Simulation summary

According to PBEsol on HSE06 geometries, the Ga vacancy (VGa) in β-gallium(III) oxide (#12) (q = -1, S = 1, Ga site with 4 O neighbors at an average of 1.84 Å, approximate C2h symmetry) has a net spin on all the Ga atoms of -0.03 electrons and a net spin on all the O atoms of 2.03 electrons.
According to PBEsol on HSE06 geometries, substitutional O on the N site paired with the Ga vacancy (ON–VGa) in wurtzite gallium(III) nitride (q = -1, S = 1/2, approximately C1 symmetry) has a net spin on all the Ga atoms of 0.01 electrons, a net spin on all the N atoms of 0.99 electrons and a net spin on all the O atoms of 0.00 electrons.
According to r²SCAN on HSE06 geometries, Zn on the Ga site paired with Zn on the Ga site (ZnGa–ZnGa) in IGZO (InGaZnO$_4$) (#10) (row-ordered Ga/Zn, charge state -1, S = 1/2, approximate Cs symmetry) has a net spin on all the Ga atoms of 0.00 electrons, a net spin on all the In atoms of 0.00 electrons, a net spin on all the O atoms of 0.94 electrons and a net spin on all the Zn atoms of 0.06 electrons.
According to PBEsol on HSE06 geometries, Ga on Si's site next to N on O's site in alpha-quartz SiO2 (P3221) (charge +1, spin 1/2, about C1 symmetry) has a net spin on all the Ga atoms of 0.00 electrons, a net spin on all the N atoms of 0.61 electrons, a net spin on all the O atoms of 0.37 electrons and a net spin on all the Si atoms of 0.02 electrons.